DFT results

beta-MoSi2 [P6_222, No. 180], +1.6% biaxial strain in the (10-10) plane, other dimensions held | PET-OMat-S+D3(BJ) (machine-learned potential) | strain energy E_s: 11.18 meV/atom | half-trace of the in-plane stress tensor (compression negative): 8.130 GPa
Ba2AlNbO6 [Fm-3m, No. 225], +1% biaxial strain in the (111) plane | PBEsol | strain energy E_s: 2.688 meV/atom | half-trace of the in-plane stress tensor (compression negative): 3.739 GPa
ordered InAs0.875Sb0.125 [P-4m2, No. 115], +3.6% biaxial strain in the (001) plane, other dimensions held | GAM | strain energy E_s: 19.82 meV/atom | half-trace of the in-plane stress tensor (compression negative): 2.615 GPa
D019 WIr3 [P63/mmc], -1.6% biaxial strain in the (11-20) plane | MACE-MPA-0 (machine-learned potential) | strain energy E_s: 20.25 meV/atom | half-trace of the in-plane stress tensor (compression negative): -14.09 GPa
orthorhombic SiS2 [Ibam, No. 72], -4.5% biaxial strain in the (010) plane, other dimensions held | SevenNet-0+D3(BJ) (machine-learned potential) | strain energy E_s: 18.80 meV/atom | half-trace of the in-plane stress tensor (compression negative): -3.210 GPa
ScPt2Ga7 [I4/mmm, No. 139], -1.2% biaxial strain in the (110) plane | SevenNet-0 (machine-learned potential) | strain energy E_s: 0.891 meV/atom | half-trace of the in-plane stress tensor (compression negative): -0.592 GPa
Ti4CuAl [P4/mmm, No. 123], -0.75% biaxial strain in the (110) plane | EAM (force field) | strain energy E_s: 0.782 meV/atom | half-trace of the in-plane stress tensor (compression negative): -1.035 GPa
SiO2 [P6222], +1.6% uniaxial strain along [0001], other dimensions held | BKS (force field) | strain energy E_s: 2.570 meV/atom | uniaxial tensile stress (negative in compression): 3.714 GPa
Pd4Cu3Sn2 [C2/m, No. 12], +2% biaxial strain in the (100) plane | HSE06 (remark: doubtful) | strain energy E_s: 8.430 meV/atom
ordered Mg0.25Cd0.5Zn0.25Te [R3m, No. 160], -0.75% biaxial strain in the (0001) plane | PET-OMAD-S (machine-learned potential) | strain energy E_s: 0.839 meV/atom | half-trace of the in-plane stress tensor (compression negative): -0.551 GPa
WCo7 [Fm-3m, No. 225], -1% biaxial strain in the (001) plane | PBEsol | strain energy E_s: 1.860 meV/atom | half-trace of the in-plane stress tensor (compression negative): -2.847 GPa
Cd4Zn2S3Te3 [Cm, No. 8], +1% biaxial strain in the (001) plane, other dimensions held | Stillinger-Weber (force field) | strain energy E_s: 2.276 meV/atom | half-trace of the in-plane stress tensor (compression negative): 1.314 GPa
rhombohedral perovskite LaCuO3, -0.5% biaxial strain in the (0001) plane | SevenNet-0 (machine-learned potential) | strain energy E_s: 0.420 meV/atom | half-trace of the in-plane stress tensor (compression negative): -1.151 GPa
In2Al5Sb6As [R3m], -4.5% biaxial strain in the (0001) plane | r2SCAN | strain energy E_s: 47.85 meV/atom | half-trace of the in-plane stress tensor (compression negative): -6.003 GPa
La2Y3LuO9 [P3m1], -0.8% biaxial strain in the (10-10) plane | r2SCAN | strain energy E_s: 0.667 meV/atom | half-trace of the in-plane stress tensor (compression negative): -0.798 GPa
InSiS3 [P-31m, No. 162], +3% uniaxial strain along [1-100], other dimensions held | MACE-MPA-0+D3(BJ) (machine-learned potential) | strain energy E_s: 6.280 meV/atom | uniaxial tensile stress (negative in compression): 2.969 GPa
K2S3 [Cmc2_1, No. 36], +2.4% uniaxial strain along [100] | PBEsol | strain energy E_s: 1.347 meV/atom | uniaxial tensile stress (negative in compression): 0.729 GPa
CdAl4As2P2S [Pm, No. 6], +1.5% biaxial strain in the (001) plane, other dimensions held | r2SCAN | strain energy E_s: 5.584 meV/atom | half-trace of the in-plane stress tensor (compression negative): 2.673 GPa
Ba2LaTaO6 [R-3, No. 148], -0.75% uniaxial strain along [1-100] | r2SCAN | strain energy E_s: -0.542 meV/atom | uniaxial tensile stress (negative in compression): 0.199 GPa
Cd5HgS3Te3 [Cm, No. 8], +0.8% biaxial strain in the (001) plane | PBEsol | strain energy E_s: 0.592 meV/atom | half-trace of the in-plane stress tensor (compression negative): 0.488 GPa
Si3Ge5 [R3m], +3% biaxial strain in the (0001) plane, other dimensions held | r2SCAN | strain energy E_s: 23.27 meV/atom | half-trace of the in-plane stress tensor (compression negative): 5.493 GPa
In3Ga3P5As [P3m1, No. 156], +1% uniaxial strain along [1-100] | PBEsol | strain energy E_s: 0.696 meV/atom | uniaxial tensile stress (negative in compression): 1.011 GPa
Fe3Co2 [P-3m1, No. 164], -4.5% biaxial strain in the (0001) plane, other dimensions held | MEAM (force field) | strain energy E_s: 77.77 meV/atom | half-trace of the in-plane stress tensor (compression negative): -23.85 GPa
Sn [Cmcm, No. 63], -3% biaxial strain in the (001) plane | HSE06 | strain energy E_s: 20.13 meV/atom | half-trace of the in-plane stress tensor (compression negative): -2.928 GPa
TiPd3 [Pmmn, No. 59], +3% biaxial strain in the (001) plane | MEAM (force field) | strain energy E_s: 19.20 meV/atom | half-trace of the in-plane stress tensor (compression negative): 6.567 GPa
AgCdGaTe2Se [Cc, No. 9], +1.5% biaxial strain in the (100) plane | r2SCAN | strain energy E_s: 3.276 meV/atom | half-trace of the in-plane stress tensor (compression negative): 1.218 GPa
ordered In0.875Ga0.125P0.625Sb0.375 [R3m, No. 160], +1.5% biaxial strain in the (0001) plane, other dimensions held | MACE-MPA-0+D3(BJ) (machine-learned potential) | strain energy E_s: 5.279 meV/atom | half-trace of the in-plane stress tensor (compression negative): 1.931 GPa
ordered Hf0.25Zr0.75N [C2/m, No. 12], +0.75% uniaxial strain along [100] | SevenNet-l3i5 (machine-learned potential) | strain energy E_s: 0.539 meV/atom | uniaxial tensile stress (negative in compression): 1.899 GPa
MoPd8 [I4/mmm], +1.5% biaxial strain in the (001) plane, other dimensions held | r2SCAN (remark: doubtful) | strain energy E_s: 8.498 meV/atom
Fe2PtPd4Ni5 [Pm, No. 6], +2.25% biaxial strain in the (001) plane, other dimensions held | MACE-MPA-0 (machine-learned potential) | strain energy E_s: 16.31 meV/atom | half-trace of the in-plane stress tensor (compression negative): 8.267 GPa
ScTaO4 [Cmmm, No. 65], +2% uniaxial strain along [010], other dimensions held | rSCAN | strain energy E_s: 4.092 meV/atom | uniaxial tensile stress (negative in compression): 5.910 GPa
SnGeS3, two-dimensional crystal, +3% biaxial strain in its plane | PET-OMat-S (machine-learned potential) | strain energy E_s: 5.855 meV/atom | average in-plane stress (tensile positive): 0.790 N/m